{"compound": "HgCd2S3", "space_group": "P3m1", "method": "PBE0@PBE", "theoretical largest gap near E_F [eV]": 1.962, "theoretical E_LUMO − E_HOMO [eV]": 1.962}
{"compound": "Rb2SnF6", "space_group": "P-3m1", "system": "(10-10) surface, 16.1 Å film", "method": "DFT (PBEsol)", "ionisation energy [eV]": 7.14}
{"compound": "Ge3Si3N8", "space_group": "Pm", "system": "neutral N vacancy (site 4 of 8), 28-atom cell, from the pure elements", "method": "DFT (PBEsol)", "remark": "doubtful", "energy of formation [eV]": 2.72}
{"compound": "delafossite PdCoO2", "space_group": "R-3m", "method": "DFT (PBEsol)", "D(E) averaged from about 0.2 eV below to about 0.2 eV above E_F [states/eV per atom]": 0.170}
{"compound": "chalcopyrite-type ZnGeP2", "method": "DFT (PBE)", "remark": "doubtful", "static dielectric constant κ": 14.0, "lab value": "static permittivity 11.48 (chalcopyrite)"}
{"compound": "CoMgO2 (100) surface", "space_group": "Pmn21", "system": "9.8 Å thick", "method": "DFT (PBE)", "remark": "not the ground state", "theoretical band gap E_g [eV]": 0.28}
{"compound": "ordered SnSe0.25S1.75", "space_group": "R3m", "method": "DFT (PBEsol)", "formation energy per atom [eV per atom]": -0.43}
{"compound": "SrInCdSb2", "space_group": "P3m1", "method": "r2SCAN meta-GGA", "formation energy per atom [eV per atom]": -0.55}
{"compound": "InAlAsSb", "space_group": "P2221", "system": "(110) surface, 13.1 Å film", "method": "PET-OMat-S (machine-learned potential)", "surface formation energy [J/m^2]": 0.43}
{"compound": "Ga3As2Sb", "space_group": "Imm2", "system": "(100) surface, 8.2 Å film", "method": "optB88-vdW", "remark": "doubtful: it includes the strain energy of another functional's geometry", "surface formation energy [J/m^2]": 0.63}
{"compound": "ordered MgS0.5Se0.5", "space_group": "I-4m2", "system": "P_S center, substitution level 1/8", "method": "revPBE", "remark": "doubtful: it includes the strain energy of another functional's geometry", "substitutional energy [eV]": 3.17}
{"compound": "ordered Hf0.5Zr0.5N", "space_group": "P4/mmm", "method": "DFT (PBEsol)", "a-axis lattice constant [Å]": 3.197, "c [Å]": 4.526, "crystal density [g cm⁻³]": 10.69, "average nearest-neighbor distance [Å]": 2.260, "minimum atomic pair distance r_min [Å]": 2.260}
{"compound": "TiO2-II (001) surface", "space_group": "Pbcn", "system": "7.3 Å thick", "method": "DFT (PBEsol)", "CBM depth below vacuum [eV]": 4.48, "lab value": "TiO2 (phase not stated): electron affinity 4.1 eV (from conduction band minimum versus vacuum)"}
{"compound": "ordered ThSi0.5Ge0.5 (010) surface", "space_group": "Pmc21", "system": "17.6 Å thick", "method": "DFT (PBEsol)", "WF [eV]": 3.47}
{"compound": "xenotime-type LuPO4 (110) surface", "system": "7.2 Å thick", "method": "HSE06@PBE", "ionisation energy [eV]": 8.77}
{"compound": "GaAlNP", "space_group": "P3m1", "system": "As substituting for P (next to 1 Al and 3 Ga), under -1% of biaxial strain in the (0001) plane (on the ordered crystal's own axes), 1 in 8", "method": "SevenNet-0 (machine-learned potential)", "substitutional energy [eV]": 0.41}